Simulation summary

Within GGA-PBEsol, anti-ThCr2Si2-type Gd2BiO2 (-1% (001) biaxial strain) is found to have a V/N of 19.9 Å³ per atom.
Cd3SeTe2 [P-3m1] was studied in CHGNet 0.3.0 (machine-learned potential), where its V/N equals 27.2 Å³ per atom.
ordered Cd0.8Zn0.2Se [I-4m2] was studied in rev-vdW-DF2, where its V/N equals 28.2 Å³ per atom.
Within SevenNet-l3i5 (machine-learned potential), MnSc2O [R3m] (remark: doubtful: it relaxed to a cell whose proportions differ from the given one's by over 8%) is found to have a V/N of 18.4 Å³ per atom.